Simulation summary

Task: estimate the r2SCAN meta-GGA result for tetragonal AgZn2InS4(1 1 0) [I-42m] (Zn2S2 termination above AgInS2, from the bulk band edges).
Answer: conduction band minimum below the vacuum level 4.7 eV

Task: estimate the r2SCAN meta-GGA result for a neutral C monovacancy in hexagonal Zr3Al3C5 [P63/mmc] (4f (1/3, 2/3, z) with z = 0.05, C-rich chemical potentials).
Answer: unrelaxed defect formation energy 2.76 eV and change in net magnetisation 0.0 Bohr magnetons

Q: What does HSE06 hybrid DFT give for Cl hopping between interstitial positions in wurtzite BeO (1+ charge state) (remark: this method missed its lab check)?
A: The migration barrier in the (0 0 1) plane is 2.06 eV.

Task: estimate the r2SCAN with HSE06 band edges result for antisite K on the Na sublattice in triclinic K5Na3Mo4O16 [P1] (on the 1a site, fractional coordinates 0.34, 0.67, 0.68).
Answer: (+1/0) thermodynamic transition level above the valence band edge 1.14 eV and (+1/0) thermodynamic transition level below the conduction band edge 4.73 eV

Task: estimate the HSE06 hybrid DFT result for tetragonal BaCuSF(1 0 0) [P4/nmm] (BaCuSF termination above BaCuSF, from the bulk band edges).
Answer: conduction band minimum below the vacuum level 0.9 eV

Task: estimate the r2SCAN with HSE06 band edges result for Ce substituting for Zr in m-ZrO2 (remark: further charges may be stable).
Answer: emission linewidth at room temperature for hole capture by the -1 charge state 0.63 eV

Q: What does HSE06 hybrid DFT give for a pair made of Cl substituting for S and N substituting for S in 2H-WS2?
A: The binding energy of the complex for Fermi energy at the valence band edge (positive if bound) is 0.56 eV, the binding energy of the complex for Fermi energy at mid-gap (positive if bound) is 0.78 eV, the binding energy of the complex for Fermi energy at the conduction band edge (positive if bound) is 0.38 eV and the binding energy of the complex for neutral defects (positive if bound) is 1.67 eV.

Q: What does r2SCAN+rVV10 with HSE06 band edges give for Sm vacancy in Sm3Au3Bi4 [I-43d] (in the growth that favours it most)?
A: The E_form (E_F at midgap) is 1.68 eV.